Simulation summary

crystal	symmetry	system	method	remark	result
AuGaSTe	R3m, rhombohedral	fixed InGaSTe cell	rev-vdW-DF2	-	density of electronic states g(E) within roughly 0.2 eV on either side of the Fermi level 0.489 states/eV per atom; ⟨v_F⟩ 4.536 10⁵ m/s
TiPt2Al5	I4/mmm, tetragonal	+2.4% uniaxial deformation along [100]	MN12-L	-	density of electronic states g(E) within roughly 0.2 eV on either side of the Fermi level 0.280 states/eV per atom
SrAlB2O6	R-3, rhombohedral	P = 6 GPa	DFT (LDA)	-	density of electronic states g(E) within roughly 0.2 eV on either side of the Fermi level 0.791 states/eV per atom
Fe5Ge	P-3m1, trigonal	ε_biax = +0.5% in the (11-20) plane	DFT (r2SCAN)	-	density of electronic states g(E) within roughly 0.2 eV on either side of the Fermi level 0.635 states/eV per atom; spin polarization around the Fermi energy -41.91 %; max. atomic spin moment m_s 2.622 μ_B
Re2GaC	P6_3/mmc, hexagonal	P = 10 GPa	DFT-PBEsol	-	density of electronic states g(E) within roughly 0.2 eV on either side of the Fermi level 0.772 states/eV per atom
Sr4Ag3Sn	Pmm2	+3% biaxial strain in the (001) plane, other dimensions held	AM05	-	density of electronic states g(E) within roughly 0.2 eV on either side of the Fermi level 0.692 states/eV per atom
TiGaO3	R3c	-	DFT (r2SCAN)	-	density of electronic states g(E) within roughly 0.2 eV on either side of the Fermi level 0.600 states/eV per atom; spin polarization around the Fermi energy 99.98 %; max. atomic spin moment m_s 0.894 μ_B
PdO2F5	P1, triclinic	-1.2% uniaxial deformation along [001]	DFT (LDA)	-	density of electronic states g(E) within roughly 0.2 eV on either side of the Fermi level 0.631 states/eV per atom
Pu2O3	P-3m1	-	r2SCAN+SOC	doubtful	density of electronic states g(E) within roughly 0.2 eV on either side of the Fermi level 0.979 states/eV per atom
MnRhIr6	Fmmm, orthorhombic	-	DFT (r2SCAN)	-	density of electronic states g(E) within roughly 0.2 eV on either side of the Fermi level 0.909 states/eV per atom; spin polarization around the Fermi energy 4.79 %; max. atomic spin moment m_s 3.444 μ_B
KRhCl6	R-3, rhombohedral	-	DFT (r2SCAN)	doubtful: a missing or small moment may come from starting with too little spin, or none	density of electronic states g(E) within roughly 0.2 eV on either side of the Fermi level 1.015 states/eV per atom
PdSe2 (palladium diselenide)	Pnnm, orthorhombic	-	r2SCAN+SOC	-	density of electronic states g(E) within roughly 0.2 eV on either side of the Fermi level 0.559 states/eV per atom
Ta3Cr5	Cmmm, orthorhombic	-	DFT (LDA)	-	density of electronic states g(E) within roughly 0.2 eV on either side of the Fermi level 0.699 states/eV per atom
Mg2PtPd3	Cmmm, orthorhombic	ε_biax = +2.25% in the (001) plane	DFT (LDA)	-	density of electronic states g(E) within roughly 0.2 eV on either side of the Fermi level 0.428 states/eV per atom
TiMn2Se6	P-3m1, trigonal	-	rev-vdW-DF2	-	density of electronic states g(E) within roughly 0.2 eV on either side of the Fermi level 0.497 states/eV per atom; spin polarization around the Fermi energy -27.21 %; max. atomic spin moment m_s 2.810 μ_B
Ru2CuAl6	C2/m, monoclinic	-	DFT (LDA)	-	density of electronic states g(E) within roughly 0.2 eV on either side of the Fermi level 0.209 states/eV per atom